Computed values

When Hf-site Ta (Ta_Hf) in orthorhombic HfO2 (Pca21, orthorhombic) (charge -2, spin 1/2, about C1 symmetry, nucleus: O with 4 Hf at 2.13 to 2.25 Å, 3.67 Å from the atom with the most spin) is calculated with DFT-HSE06 (remark: this charge is never the stable one; the electron may be partly the host's own), the l = 1 component of the spin population in the atom's PAW sphere is 0.005 electrons.
When the removal of one surface atom as NH3(g) on HCl-modified AlN(0001) (6.0 HCl adsorbed per nm², top Al initially 75% NH2-capped and 25% NH3-capped) (surface unit cell of 1.00 nm²) is calculated with rev-vdW-DF2//r2SCAN+rVV10 (remark: not checked against measurements; an upper bound; the polar slab has an unscreened field), the energy cost of removal at the easiest site found, with any ligands abstracted from the surface is 0.69 eV.